Calculations on Fe<sub>3</sub>CrAs<sub>3</sub> (Pnma) with r2SCAN+rVV10 yield a density of 7.05 g/cm³, an energy above competing phases of 86 meV/atom, a cohesive energy of 4.07 eV/atom and a states at Fermi level of 0.53 per eV per atom.